At the PBE0-D3(BJ)//ωB97X-D3(BJ) level, the reaction In(CH3)3(g) + SiH2Cl2(g) → In(SiHCl2)(CH3)2(g) + CH4(g) (remark: not checked against measurements) shows an enthalpy of reaction at 298 K of -60.6 kJ/mol.
At the ωB97M-V//ωB97X-D3(BJ) level, the gas-phase oxygen transfer CoCp(CO) + N2O → CoOCp(CO) + N2 (remark: this method missed its lab check on transition metals' reaction enthalpies; a species has a lower, rearranged form) shows an enthalpy of reaction at 298 K of -123.7 kJ/mol, a Gibbs free energy of reaction at 100 °C and 1 bar of -121.7 kJ/mol, a Gibbs free energy of reaction at 200 °C and 1 bar of -121.3 kJ/mol, a Gibbs free energy of reaction at 300 °C and 1 bar of -121.1 kJ/mol and a Gibbs free energy of reaction at 400 °C and 1 bar of -120.8 kJ/mol.
According to CCSD(T)//ωB97X-D3(BJ), the bimolecular gas-phase insertion step SiCl2 + Zn(CH3)2 → Zn(SiCl2CH3)(CH3) has an enthalpy of reaction at 298 K of -180.1 kJ/mol.
According to ωB97M(2)//PBE0-D3(BJ), the gas-phase reaction TeH(SiH3) → Te + SiH4 (remark: not checked against measurements; spin-orbit coupling is treated only roughly) has a reaction enthalpy at 298 K of 155.6 kJ/mol.
According to CCSD(T)//PBE0-D3(BJ), the gas-phase reaction Sn(iPr)(NMe2)3 + HF → Sn(iPr)F(NMe2)2 + HNMe2 (remark: not checked against measurements) has a reaction enthalpy at 298 K of -61.1 kJ/mol.
According to r2SCAN-D4//PBE0-D3(BJ), the gas-phase reaction AsH2(OEt) → AsH2(OH) + C2H4 (remark: not checked against measurements) has a reaction enthalpy at 298 K of 75.1 kJ/mol.
According to r2SCAN-D4//PBE0-D3(BJ), the gas-phase reaction WHCl5 → WCl4 + HCl (remark: not checked against measurements) has a reaction enthalpy at 298 K of 2.1 kJ/mol.
At the r2SCAN-D4//ωB97X-D3(BJ) level, the gas-phase reaction NH3 + cyclo[CH2SiH2CH2SiH2] → CH3SiH2CH2SiH2NH2 (second reactant: a molecular model of a carbosilane ring of two Si; surface modeled: a low-k organosilicate) (remark: not checked against measurements) shows an enthalpy of reaction at 298 K of -130.2 kJ/mol.
At the ωB97M-V//ωB97X-D3(BJ) level, the metathesis reaction RuF5 + AlH(CH3)2 → RuHF4 + Al(CH3)2F in the gas phase (remark: not checked against measurements) shows an enthalpy of reaction at 298 K of -289.7 kJ/mol, a Gibbs free energy of reaction at 100 °C and 1 bar of -291.7 kJ/mol, a Gibbs free energy of reaction at 200 °C and 1 bar of -292.1 kJ/mol, a Gibbs free energy of reaction at 300 °C and 1 bar of -292.4 kJ/mol and a Gibbs free energy of reaction at 400 °C and 1 bar of -292.7 kJ/mol.
At the CCSD(T)//PBE0-D3(BJ) level, the gas-phase reaction ZrEt4 + HF → ZrEt3F + C2H6 (remark: not checked against measurements) shows a reaction enthalpy at 298 K of -242.6 kJ/mol.
At the PBE0-D3(BJ)//ωB97X-D3(BJ) level, the metathesis reaction GaF3 + BCl3 → GaClF2 + BCl2F in the gas phase (remark: not checked against measurements) shows an enthalpy of reaction at 298 K of -93.6 kJ/mol.
According to rev-vdW-DF2//PBE0-D3(BJ), the gas-phase reaction Al(CH3CH(CH2)CH3)2(CH2CHCH2) → Al(CH3CH(CH2)CH3)(CH2CHCH2) + CH3CH(CH2)CH3 (remark: not checked against measurements) has a reaction enthalpy at 298 K of 289.5 kJ/mol.
At the ωB97M(2)//PBE0-D3(BJ) level, the gas-phase reaction Zr(N(CH3)2)3Cp → Zr(N(CH3)2)2(CH3N)Cp + CH3 (remark: not checked against measurements) shows a reaction enthalpy at 298 K of 343.8 kJ/mol.
At the PW6B95-D3(BJ)//ωB97X-D3(BJ) level, the gas-phase protolysis NbI5 + N2H4 → Nb(NH2NH)I4 + HI (remark: the same calculation in ωB97M-V missed its lab check on transition metals' reaction enthalpies) shows an enthalpy of reaction at 298 K of -43.1 kJ/mol.
At the PBE0-D3(BJ)//ωB97X-D3(BJ) level, the gas-phase reaction Si(CH3)3(OCH3) + cyclo[OSiH2OSiH2OSiH2] → Si(CH3)3(OSiH2OSiH2OSiH2OCH3) (second reactant: a molecular model of a siloxane ring of three Si; surface modeled: silica) (remark: not checked against measurements) shows an enthalpy of reaction at 298 K of -45.3 kJ/mol.
At the ωB97M(2)//PBE0-D3(BJ) level, the gas-phase reaction CH2CHOH → C2H2 + H2O (remark: not checked against measurements) shows a reaction enthalpy at 298 K of 117.5 kJ/mol.
At the CCSD(T)//ωB97X-D3(BJ) level, the gas-phase protolysis SiF4 + HCOOH → SiF3OCHO + HF shows an enthalpy of reaction at 298 K of 55.0 kJ/mol.
According to PBE0-D3(BJ), the gas-phase reaction TiCp(NMe2)3 + H2O → TiCp(NMe2)2(OH) + HNMe2 (remark: not checked against measurements) has a reaction enthalpy at 298 K of -51.1 kJ/mol and an entropy of reaction at 298 K and 1 bar of 24 J/(mol K).
At the optB88-vdW//PBE0-D3(BJ) level, the gas-phase reaction SiCl3N(CH3)2 → SiCl3NCH3 + CH3 shows a reaction enthalpy at 298 K of 345.7 kJ/mol.
At the ωB97M-V//ωB97X-D3(BJ) level, the metathesis reaction HfI4 + Al(CH3)3 → Hf(CH3)I3 + Al(CH3)2I in the gas phase (remark: not checked against measurements) shows an enthalpy of reaction at 298 K of 8.9 kJ/mol, a Gibbs free energy of reaction at 100 °C and 1 bar of -2.3 kJ/mol, a Gibbs free energy of reaction at 200 °C and 1 bar of -6.1 kJ/mol, a Gibbs free energy of reaction at 300 °C and 1 bar of -10.1 kJ/mol and a Gibbs free energy of reaction at 400 °C and 1 bar of -14.3 kJ/mol.
According to r2SCAN-D4//ωB97X-D3(BJ), the gas-phase reaction Mo(CO)5 + Si(OH)(CH3)(OSiH3)2 → MoH(OSi(CH3)(OSiH3)2)(CO)5 (second reactant: a molecular model of a silanol beside a methyl; surface modeled: a low-k organosilicate) (remark: not checked against measurements; the product's new H bridges the metal and a ligand's carbon) has an enthalpy of reaction at 298 K of 12.6 kJ/mol.
According to CCSD(T)//ωB97X-D3(BJ), the metathesis reaction TiCl4 + Al(C2H5)3 → Ti(C2H5)Cl3 + Al(C2H5)2Cl in the gas phase (remark: not checked against measurements) has an enthalpy of reaction at 298 K of -35.1 kJ/mol.
At the CCSD(T)//PBE0-D3(BJ) level, the gas-phase reaction RuCp2 + NH3 → RuCp(NH2) + CpH (remark: not checked against measurements) shows a reaction enthalpy at 298 K of 308.6 kJ/mol.
According to CCSD(T)//PBE0-D3(BJ), the gas-phase reaction Zn(C2H5)Cl → ZnCl + C2H5 (remark: not checked against measurements) has a reaction enthalpy at 298 K of 305.7 kJ/mol.